First-principles data

r2SCAN+rVV10 with independent particles and HSE06's gap predicts that LiSrN [P4/nmm, tetragonal] (gap: HSE06, wavelength: 589, thickness: 500) has a high-frequency dielectric constant ε∞ in the independent-particle approximation of 5.79. r2SCAN+rVV10 with independent particles and HSE06's gap gives KGa2AsSe2 [P-4m2, tetragonal] a high-frequency dielectric constant ε∞ in the independent-particle approximation of 6.74, a polarization anisotropy of the absorption onset of 0.50 eV, a theoretical maximum solar cell efficiency for a film 500 nm thick of 23.7 % and an absorption coefficient at 589 nm of 1.92 per μm. r2SCAN+rVV10 with independent particles and r2SCAN+rVV10's gap gives Ge2SCl2 [Cmcm, orthorhombic] a high-frequency dielectric constant ε∞ in the independent-particle approximation of 6.90 and a polarization anisotropy of the absorption onset of 2.28 eV. r2SCAN+rVV10 with independent particles and HSE06's gap gives TcF7 [Aea2, orthorhombic] a high-frequency dielectric constant ε∞ in the independent-particle approximation of 3.53, an Abbe coefficient of 15.6, a polarization anisotropy of the absorption onset of 0.01 eV, a theoretical maximum solar cell efficiency for a film 500 nm thick of 1.9 % and an absorption coefficient at 589 nm of 0.00 per μm.